r2SCAN+U+rVV10 predicts that KHg2MnCl8 (P-1, triclinic) has a hole mass (at 9° from [1−10]) of 4.4 m_e, a hole mass (at 10° from the normal to the ab plane) of 6.3 m_e and a hole mass (at 11° from [110]) of 33 m_e.

DFT (r2SCAN) gives Na2TlTaO4 (I-42m, tetragonal) a hole mass (in the ab plane) of 3.3 m_e and a hole mass (along c) of 1.7 m_e.

DFT (r2SCAN) predicts that Ga4NbO8 (C2/m) has a hole mass (along b) of 0.29 m_e.

r2SCAN+rVV10 gives BaYAuTe3 (P21/m, monoclinic) a hole mass (along b) of 0.22 m_e, a hole mass (at 17° from the normal to the bc plane) of 1.1 m_e and a hole mass (at 17° from c) of 3.4 m_e.

DFT (r2SCAN) predicts that AlPaVO6 (P312, trigonal) has a hole mass (in the ab plane) of 4.9 m_e and a hole mass (along c) of 23 m_e.

DFT (r2SCAN) gives YTi2TaO8 (C2/m, monoclinic) a hole mass (along b) of 1.9 m_e, a hole mass (at 20° from [101]) of 2.3 m_e and a hole mass (at 22° from c) of 2.4 m_e.

DFT (r2SCAN) predicts that RbCmO2 (R-3m, rhombohedral) has a hole mass (in the ab plane) of 3.0 m_e.

r2SCAN+rVV10 predicts that LaBi3Se6 (P21/m) has a hole mass (along c) of 0.55 m_e, a hole mass (along b) of 1.1 m_e and a hole mass (normal to the bc plane) of 9.9 m_e.

r2SCAN+rVV10 predicts that C2H4CdIN5 (P21/c, monoclinic) has a hole mass (at 12° from [101]) of 2.5 m_e, a hole mass (at 13° from [10−1]) of 8.4 m_e and a hole mass (along b) of 15 m_e.

r2SCAN+U predicts that MgCrSiO5 (C2/c, monoclinic) has a hole mass (along c) of 0.75 m_e, a hole mass (normal to the bc plane) of 12 m_e and a hole mass (along b) of 20 m_e.

r2SCAN+U gives Ti2WO6 (C2/m, monoclinic) a hole mass (at 32° from the normal to the bc plane) of 0.54 m_e, a hole mass (along b) of 1.1 m_e and a hole mass (at 32° from c) of 1.2 m_e.

r2SCAN+rVV10 predicts that RbMnAlTe3 (Cmcm, orthorhombic) has a hole mass (along a) of 0.22 m_e and a hole mass (along b) of 5.5 m_e.

r2SCAN+rVV10 gives C16H15 (P-1, triclinic) a hole mass (at 7° from b) of 1.2 m_e, a hole mass (at 10° from the normal to the bc plane) of 5.4 m_e and a hole mass (at 3° from the normal to the ab plane) of 26 m_e.

r2SCAN+rVV10 gives Na2AgMgBr5 (Cmc21, orthorhombic) a hole mass (along c) of 1.9 m_e, a hole mass (along a) of 3.7 m_e and a hole mass (along b) of 8.8 m_e.

r2SCAN+rVV10 predicts that CsSmZnTe3 (Cmcm) has a hole mass (along a) of 0.18 m_e, a hole mass (along c) of 1.7 m_e and a hole mass (along b) of 2.2 m_e.

r2SCAN+rVV10 predicts that TlBiCdCl6 (P-31c, trigonal) has a hole mass (in the ab plane) of 1.5 m_e and a hole mass (along c) of 1.1 m_e.